Computed values

InSn (space group #141), (110) surface plane, film 3.4 angstroms in thickness
functional: HSE06
remark: doubtful
density of states within about 0.2 eV of the Fermi level: 0.553 states/eV per atom

CaAuGa (space group #12)
functional: PBEsol
density of states within about 0.2 eV of the Fermi level: 0.502 states/eV per atom
shear modulus (Hill average): 27.23 GPa
Young's modulus (Hill average): 72.36 GPa
Poisson's ratio (Hill average): 0.329
longitudinal speed of sound in a polycrystal: 3.626 km/s
transverse speed of sound in a polycrystal: 1.832 km/s

Ta6Nb5 (space group C2/m), (100) surface, 5.9 Å film
functional: r2SCAN+rVV10
density of states within about 0.2 eV of the Fermi level: 1.199 states/eV per atom

MoMnIrSi (space group #216), (110) surface plane, film 6.3 angstroms in thickness
functional: TM
remark: doubtful
density of states within about 0.2 eV of the Fermi level: 0.804 states/eV per atom
spin polarisation near the Fermi level: 15.84 %
largest spin moment on one atom: 3.350 μB

AgAuPdSn (space group #156), (11-20) surface plane, film 9.2 angstroms in thickness
functional: r²SCAN
density of states within about 0.2 eV of the Fermi level: 0.339 states/eV per atom

TiTa (space group #129), (100) surface plane, film 14.7 angstroms in thickness
functional: PBEsol
density of states within about 0.2 eV of the Fermi level: 1.601 states/eV per atom

Co2Pt2Cu (space group #44), (110) surface plane, film 4.3 angstroms in thickness
functional: r²SCAN
density of states within about 0.2 eV of the Fermi level: 0.717 states/eV per atom
spin polarisation near the Fermi level: -44.10 %
largest spin moment on one atom: 2.219 μB

GdSn2 (space group Cmcm), (010) surface, 8.1 Å film
functional: PBEsol+U+SOC
density of states within about 0.2 eV of the Fermi level: 0.650 states/eV per atom
largest spin moment on one atom: 6.908 μB
largest orbital moment on one atom, in size: 0.007 μB

CoNi (space group #187), (11-20) surface plane, film 6.1 angstroms in thickness
functional: LDA
density of states within about 0.2 eV of the Fermi level: 1.492 states/eV per atom
spin polarisation near the Fermi level: -77.05 %
largest spin moment on one atom: 1.844 μB

ScAuSn (space group P63mc), (10-10) surface, 15.7 Å film
functional: PBEsol
density of states within about 0.2 eV of the Fermi level: 0.415 states/eV per atom

MgZrNi2 (space group #38), (010) surface plane, film 8.4 angstroms in thickness
functional: r2SCAN+rVV10
density of states within about 0.2 eV of the Fermi level: 0.756 states/eV per atom

Co2AsTe2 (space group #194), isolated sheet, 2 ML
functional: rVV10
density of states within about 0.2 eV of the Fermi level: 0.569 states/eV per atom

Mg3RuRh2Sn3 (space group #189), (10-10) surface plane, film 19.5 angstroms in thickness
functional: PBEsol
density of states within about 0.2 eV of the Fermi level: 0.515 states/eV per atom

PuRu2Si2 (space group #139), (100) surface plane, film 6.1 angstroms in thickness
functional: PBEsol
density of states within about 0.2 eV of the Fermi level: 2.284 states/eV per atom
spin polarisation near the Fermi level: 75.92 %

La3Rh2PtSn3 (space group P-62m), (10-10) surface, 19.4 Å film
functional: HSE06
density of states within about 0.2 eV of the Fermi level: 0.444 states/eV per atom

TaWS3Se (space group Pm), sheet, 2 layers
functional: HSE06+D3(BJ)
density of states within about 0.2 eV of the Fermi level: 0.274 states/eV per atom

La6CN2 (space group #2), (110) surface plane, film 12.4 angstroms in thickness
functional: HISS
remark: doubtful: the cells may differ in a second way, such as a distortion that only some of them made, so their differences needn't come from the stated change
density of states within about 0.2 eV of the Fermi level: 0.892 states/eV per atom

Si2Te3 (space group P-31m), sheet, 1 layer
functional: r2SCAN+rVV10
density of states within about 0.2 eV of the Fermi level: 0.427 states/eV per atom

BaTiH4 (space group #166), (11-20) surface plane, film 6.9 angstroms in thickness
functional: HSE12s
density of states within about 0.2 eV of the Fermi level: 0.229 states/eV per atom

BaPd2Al5 (space group #71)
functional: HSEsol
density of states within about 0.2 eV of the Fermi level: 0.277 states/eV per atom

RuRh2Pt (space group #119)
functional: TM
density of states within about 0.2 eV of the Fermi level: 1.215 states/eV per atom
mean Fermi velocity: 4.393 10⁵ m/s

TaPtS2Se2 (space group Cm), sheet, 4 layers
functional: HSE06+D3(BJ)
density of states within about 0.2 eV of the Fermi level: 0.485 states/eV per atom

La3Pt2NiSn3, (10-10) thin film, slab thickness of about 13 Å, indexed in the ordered cell, La atoms nearest the surface replaced with Y
functional: HISS
density of states within about 0.2 eV of the Fermi level: 0.378 states/eV per atom

YPd2Si2 (space group I4/mmm)
functional: MS-PBEl
density of states within about 0.2 eV of the Fermi level: 0.503 states/eV per atom